Simulation summary

compound; system; theory; remark; result
dimerized Si(100) (2×1) with a monolayer of F, one on each dimer atom; "C atom (in C5H13AlO; bonded to 3 H and Al; one of 2 alike) of reacted AlMe2(OiPr) (turned into C5H13AlFO (with F from the slab, on Si)), coverage 0.85 per nm²"; HSE06 ΔSCF on r2SCAN+rVV10 geometries; "its lab check passed, but had no case like this; other products may be lower"; C 1s BE (vs. E_vac of the adsorbate-free surface, one-point calibration to experiment) 288.92 eV
Ru(0001), with a quarter layer of O in hcp hollows (2×2); C atom (bonded to 3 C, and to 2 Ru of the surface) of intact adsorbed benzaldehyde, coverage 0.99 per nm²; PBEsol ΔSCF on r2SCAN+rVV10 geometries; "its lab check passed, but had no case like this; a bond of the surface opens"; EB(C 1s) (EF = 0, calibrated to one experimental line) 284.53 eV
α-quartz SiO2(0001) surface at a geminal hydroxyl coverage of 9.7 nm⁻²; "C atom (in C8H25N4Zr; bonded to 3 H and N; one of 8 alike) of reacted Zr(NMe2)4 (turned into C8H25N4Zr (with H from the slab, on O)), coverage 0.70 per nm²"; r2SCAN ΔSCF on r2SCAN+rVV10 geometries; "its lab check passed, but had no case like this; other products may be lower"; C 1s BE (vs. E_vac of the adsorbate-free surface, one-point calibration to experiment) 290.68 eV
bare a-InGaZnO4; "C atom (bonded to 2 F and C, and to O of the surface; one of 2 alike) of intact adsorbed hexafluorobutadiene, coverage 0.86 per nm²"; PBEsol ΔSCF on r2SCAN+rVV10 geometries; "its lab check passed, but had no case like this; one small patch, and a learned potential made the glass; a bond of the surface opens"; C 1s BE (vs. E_vac of the adsorbate-free surface, one-point calibration to experiment) 296.01 eV
hydroxylated monoclinic HfO2(-111), with 2.3 terminal OH and 2.3 bridging OH per nm²; "C atom (bonded to H, 2 C and Zr; one of 5 alike) of intact adsorbed ZrCp(NMe2)3, coverage 0.76 per nm²"; PBEsol ΔSCF on r2SCAN+rVV10 geometries; its lab check passed, but had no case like this; C 1s BE (vs. E_vac of the adsorbate-free surface, one-point calibration to experiment) 290.03 eV
gaseous tetrakis(tert-butoxo)titanium (Ti(OtBu)4); "C atom (bonded to 3 H and C; one of 12 alike), isolated molecule"; RPBE ΔSCF on r2SCAN+rVV10 geometries; -; "C 1s binding energy (referenced to the vacuum level, calibrated to one measured line) 290.00 eV; C 1s chemical shift referenced to the carbon atom bonded to 4 H in the free CH4 molecule -0.84 eV"
clean RuAl(110) surface; "C atom (in C6H18N3Sn; bonded to 3 H and N; C-N 1.47 Å) of reacted Sn(NMe2)4 (split into C6H18N3Sn (on Al and Ru) and C2H6N (on Al and Ru)), coverage 1.00 per nm²"; PBEsol ΔSCF on r2SCAN+rVV10 geometries; "its lab check passed, but had no case like this; other products may be lower"; EB(C 1s) (EF = 0, calibrated to one experimental line) 285.14 eV
hydroxylated α-Al2O3(0001), with 15.3 bridging OH per nm²; "C atom (in C4H13N2Si; bonded to 3 H and N; one of 4 alike) of the adsorbed product of the step O-H* + SiH(NMe2)3 → O-SiH(NMe2)2* + HNMe2, coverage 0.73 per nm²"; PBEsol ΔSCF on r2SCAN+rVV10 geometries; "its lab check passed, but had no case like this; the product may have lower forms"; C 1s BE (vs. E_vac of the adsorbate-free surface, one-point calibration to experiment) 290.25 eV
clean NiAl(110) surface; "C atom (bonded to 3 H and C; one of 2 alike) of intact adsorbed AlMe2(OiPr), coverage 1.08 per nm²"; r2SCAN ΔSCF on r2SCAN+rVV10 geometries; its lab check passed, but had no case like this; EB(C 1s) (EF = 0, calibrated to one experimental line) 284.55 eV
bare Rh(111); "C atom (in CH3Zn; bonded to 3 H and Zn) of reacted ZnMe2 (split into CH3Zn (on Rh) and CH3 (on Rh)), coverage 1.01 per nm²"; PBEsol ΔSCF on r2SCAN+rVV10 geometries; "its lab check passed, but had no case like this; other products may be lower; a charge-transfer final state, so the main line may lie higher"; EB(C 1s) (EF = 0, calibrated to one experimental line) 282.89 eV
β-Si3N4(0001) termination carrying 6.0 NH2 + 6.0 NH per nm²; "C atom (in C7H14HfN3; bonded to H, 2 C and Hf; one of 5 alike) of the adsorbed product of the step N-Hf(C5H5)(NMe2)2* + N2H4 → N-Hf(C5H5)(NMe2)(NHNH2)* + HNMe2 (earlier: HfCp(NMe2)3 binds at N-H and loses NMe2 as HNMe2), coverage 0.67 per nm²"; HSE06 ΔSCF on r2SCAN+rVV10 geometries; "its lab check passed, but had no case like this; the product may have lower forms"; C 1s BE (vs. E_vac of the adsorbate-free surface, one-point calibration to experiment) 289.13 eV
clean C54 TiSi2(001) surface; C atom (bonded to 3 H and C) of intact adsorbed Pt(MeCp)Me3, coverage 0.64 per nm²; RPBE ΔSCF on r2SCAN+rVV10 geometries; "its lab check passed, but had no case like this; the thin slab distorts; the surface is metastable, as it has a lower form; partly dissociated, with a bond stretched by over 18%; at best metastable, as a reacted form is lower"; EB(C 1s) (EF = 0, calibrated to one experimental line) 285.14 eV
(111) surface of TiN with a full oxygen overlayer where the next nitrogen layer would lie and hydrogen on every third oxygen atom; "C atom (in C4H12N, which has no bond to the surface; bonded to 2 H and 2 C; one of 2 alike) of reacted BuNH2 (turned into C4H12N (with H from the slab, with no bond to the surface)), coverage 1.08 per nm²"; r2SCAN ΔSCF on r2SCAN+rVV10 geometries; "its lab check passed, but had no case like this; an idealized termination; other products may be lower; the hole is probably overscreened in this small cell; a charge-transfer final state, so the main line may lie higher"; EB(C 1s) (EF = 0, calibrated to one experimental line) 286.64 eV
Ir(111) (clean surface); "C atom (bonded to 3 F and C; C-F 1.34 to 1.35 Å, C-C 1.53 Å) of intact adsorbed hexafluoroacetylacetone (enol), coverage 0.98 per nm²"; PBEsol ΔSCF on r2SCAN+rVV10 geometries; its lab check passed, but had no case like this; EB(C 1s) (EF = 0, calibrated to one experimental line) 290.77 eV
Mo(110) (clean surface); "C atom (bonded to 3 H and N; one of 6 alike) of intact adsorbed HfCp(NMe2)3, coverage 0.89 per nm²"; r2SCAN ΔSCF on r2SCAN+rVV10 geometries; its lab check passed, but had no case like this; EB(C 1s) (EF = 0, calibrated to one experimental line) 285.69 eV
(0001) face of wurtzite-structure ZnO after hydroxylation, carrying 5.6 OH bridges per nm²; C atom (bonded to 3 H and C) of intact adsorbed EtOH, coverage 0.92 per nm²; r2SCAN ΔSCF on r2SCAN+rVV10 geometries; "the slab has an unscreened polarization field; the slab's own field lowers the top's lines by roughly 0.2 eV against the substrate's; at best metastable, as a reacted form is lower; a bond of the surface opens"; C 1s BE (vs. E_vac of the adsorbate-free surface, one-point calibration to experiment) 288.67 eV